Calculated properties

Compound	Case	Theory	Normal stress (at 0% strain) [GPa]	Normal stress (at 3% strain) [GPa]	Normal stress (at 6% strain) [GPa]	Normal stress (at 9% strain) [GPa]	Normal stress (at 12% strain) [GPa]	Normal stress (at 15% strain) [GPa]
Σ9 (221) symmetric tilt boundary about [1-10] in fcc Cu, with Bi on a Cu site	Bi at one atom per 0.39 nm² of GB, loading along the GB normal at 0 K, no Poisson relaxation, 80-site bicrystal cell, narrowest dimension 5.1 Å, GB separation 12 Å, strain from clean bicrystal length L0, σ > 0 in tension	DFT-PBEsol	-5.7	-0.8	3.8	8.0	9.9	13.0